DFT results

gaseous RuO2, 10 Pa in 100 Pa of N2 by unimolecular rate theory on PBE0-D3(BJ) (remark: the same calculation in ωB97M-V missed its lab check on main-group rates; the fastest channel needs a change of spin, so may be far slower; spin-orbit coupling is treated only roughly) → log k upper limit (base 10, k in s⁻¹) for total one-step unimolecular decomposition at 100 °C -58.2, log k upper limit (base 10, k in s⁻¹) for total one-step unimolecular decomposition at 200 °C -43.9, log k upper limit (base 10, k in s⁻¹) for total one-step unimolecular decomposition at 300 °C -34.6, log k upper limit (base 10, k in s⁻¹) for total one-step unimolecular decomposition at 400 °C -28.1
gaseous RhF5, 10 Pa in 100 Pa of N2 by unimolecular rate theory on r2SCAN-D4//PBE0-D3(BJ) (remark: the same calculation in ωB97M-V missed its lab check on main-group rates) → log k upper limit (base 10, k in s⁻¹) for total one-step unimolecular decomposition at 100 °C -9.2, log k upper limit (base 10, k in s⁻¹) for total one-step unimolecular decomposition at 200 °C -4.3, log k upper limit (base 10, k in s⁻¹) for total one-step unimolecular decomposition at 300 °C -1.3, log k upper limit (base 10, k in s⁻¹) for total one-step unimolecular decomposition at 400 °C 0.7, temperature where the upper bound to the summed rate of one-step unimolecular decomposition pathways equals 0.01 s⁻¹ 275 °C